| Compound | Space group | System | Theory | Calculated band gap [eV] |
|---|---|---|---|---|
| WSiC2 | R3m | (11-20) surface, 6.2 Å film | DFT (r2SCAN) | 0.18 |